DFT results

compound	case	method	remark	result
substrate-free Hf₀.₅Zr₀.₅O₂ film with a thickness of 5 cation layers, cut parallel to the (111) plane of the polar Pca21 crystal	polar axis c, Hf and Zr in alternate planes, with 5 H2O taken up on each face per 45 Å² cell	r2SCAN+rVV10	not checked against measurements; some molecules are loosely bound and turn easily; sensitive to the arrangement of H; the k-mesh can miss a band edge	IE (positive polar face) 4.01 eV; ionisation energy at the polarisation's negative face 6.61 eV; Eea (positively polarised face) 0.68 eV; EA of the negatively polarized surface 3.28 eV; calculated band-gap energy (counting any surface states) 3.33 eV
a free-standing (011) film of 8 cation layers cut from polar orthorhombic (Pca21) HfO2	polar axis c, in-plane lattice relaxed, with areas as cut, with 1 × (OH⁻ added on the positive face and H⁺ added on the negative face) per 37 Å² cell	HSE06 on r2SCAN+rVV10 geometries	this method missed its lab check; sensitive to the arrangement of H; the k-mesh can miss a band edge	ionisation energy from the bulk band edge (polarisation's positive face) 8.21 eV; ionization energy from the bulk VBM at the negative polar surface 7.03 eV
a free-standing (011) film of 8 cation layers cut from monoclinic (P21/c) ZrO2	with 1 NH3 taken up on each face per 38 Å² cell	r2SCAN+rVV10	the same calculation in HSE06 missed its lab check; sensitive to the arrangement of H; the k-mesh can miss a band edge	bulk-referenced ionization potential (average of the two surfaces) 6.12 eV